According to DFT-r2SCAN, the (100) surface of TaRuRhZn (F-43m) (ending in half a plane of TaZn over RuRh) has a γ_surf of 3.11 J m-2.